DFT results

TiOsAl2 [F-43m] was studied in r²SCAN, where its unit-cell edge length a equals 6.123 Å, its D_calc equals 8.450 g/cc and its nearest-neighbor distance averaged over all atoms equals 2.651 Å.
Within HSE, tetragonal HfPtPdCu intermetallic [I4̄m2] (+2.4% biaxial strain in the (001) plane) (remark: without LO-TO splitting) is found to have a highest Γ-point phonon frequency of 170 cm⁻¹.
Within PET-MAD-S 1.6+D3(BJ) (machine-learned potential), monoclinic BiAs₃S₆ [P2₁/m] is found to have a bulk modulus B0 of 24 GPa.
orthorhombic TaMo₂ intermetallic [Cmmm] was studied in mBEEF, where its DOS within ~0.2 eV of EF equals 0.488 states/eV per atom.
Within GGA-PBEsol, monoclinic magnesium vanadium oxide (Mg₃VO₄) [P2/c] (-2.4% biaxial strain in the (100) plane) is found to have a lowest Γ-point phonon frequency excluding acoustic modes (imaginary reported as negative) of 121.1 cm⁻¹.
Within LDA, trigonal Ga₆Se₅S [P3m1] is found to have a bulk modulus B0 of 35 GPa.
Within AM05, WFe2Ni [P4/mmm] (at 7.5 GPa) is found to have a calculated band gap of 0.00 eV.
Within r²SCAN, CsRbLi2Sn2S4 [Cm] is found to have a calculated band gap of 1.62 eV.
Within GGA-PBEsol, trigonal ordered In₀.₂₅Ga₀.₇₅P₀.₇₅Sb₀.₂₅ [P3m1] (at 2 GPa) is found to have a volume per atom of 22.8 Å^3/atom.
Within r²SCAN, chalcopyrite MgSiP₂ [I4̄2d] (+2% uniaxial strain along [110]) (remark: without LO-TO splitting) is found to have a highest Γ-point phonon frequency of 481 cm⁻¹.
Within GGA-PBEsol, MoRuHg [I4mm] is found to have a volume per atom of 16.3 Å^3/atom.
RbSr2Ca3 [P4/mmm] was studied in GGA-PBEsol, where its elastic stiffness constant C33 equals 16.43 GPa, its elastic stiffness constant C44 equals 9.04 GPa, its ωp ∥ c equals 2.060 eV, its direction-averaged ρλ equals 29.16 10⁻¹⁶ Ω m², its ρλ along the c-axis equals 35.08 10⁻¹⁶ Ω m² and its isotropic Poisson ratio (VRH) equals 0.266.
orthorhombic Ga₃AsBi₂ [Cmc2₁] (on the lattice of Ga3AsSb2) was studied in TASK, where its DOS within ~0.4 eV of EF equals 0.022 states/eV per atom.
orthorhombic ordered Hg₀.₇₅Zn₀.₂₅Te [Amm2] (at 1 GPa) was studied in r²SCAN, where its volume per atom equals 32.9 Å^3/atom.
Within HSE, tetragonal RuPt₄ intermetallic [I4/m] is found to have a volume per atom of 14.7 Å^3/atom.
B-Ta₂O₅ [C2/c] (at 6 GPa) was studied in SOGGA, where its average ε∞ equals 5.805 and its isotropically averaged refractive index n(λ → ∞) equals 2.409. Experimentally, Ta2O5 (phase not stated) at ambient pressure has an electronic permittivity of 4.84 (from refractive index squared) and a refractive index of 2.28 (at 400 nm).
Within HSE, Ge4RuP4 [P1] (-3% biaxial strain in the (001) plane) is found to have a volume per atom of 17.3 Å^3/atom.
Within r²SCAN+D3(BJ)-ATM, cubic RuCuGaAl intermetallic [F4̄3m] (on the lattice of RuPdGaAl) is found to have a DOS within ~0.2 eV of EF of 0.426 states/eV per atom and an average electron speed at the Fermi level of 6.692 10⁵ m/s.
tetragonal VIr (+1% biaxial strain in the (100) plane) was studied in HSE, where its calculated band gap equals 0.00 eV.
Within HSE, rhombohedral ordered PbS₀.₂Se₀.₆Te₀.₂ [R3m] is found to have a calculated min. direct gap of 0.753 eV.
tetragonal Ti₃Fe₂In intermetallic [P4/mmm] was studied in r²SCAN, where its unit-cell edge length a equals 2.913 Å, its length of lattice vector c equals 10.52 Å, its D_calc equals 6.887 g/cc, its nearest-neighbor distance averaged over all atoms equals 2.602 Å and its average distance from In to its 14 nearest neighbors equals 3.130 Å.
Within HSE, zincblende ZnSe is found to have a calculated band gap of 2.51 eV. When it is measured, the band gap is 2.67 eV (300 K, direct).
Within WC, SrInBi [P3m1] is found to have a lowest Γ-point phonon frequency excluding acoustic modes (imaginary reported as negative) of 93.61 cm⁻¹.
cubic ordered MgTe₀.₂₅Se₀.₇₅ [Pm3̄m] (-2% biaxial strain in the (111) plane) was studied in r²SCAN (remark: without LO-TO splitting), where its highest Γ-point phonon frequency equals 288 cm⁻¹.